{"formula": "Pt3Hf2S7Se3", "case": "neutral antisite platinum on the hafnium sublattice (Pt_Hf) (next to 1 S and 5 Se) in a sheet, 30-atom supercell, elemental reference states", "xc": "PBEsol", "energy of formation [eV]": 3.08}
{"formula": "GeSi7", "sg": "R3m", "case": "neutral Si vacancy (site 7 of 14), 48-atom cell, Ge-rich", "xc": "PBEsol", "remark": "doubtful: a label or description may not fit the structure that was computed", "energy of formation [eV]": 2.59}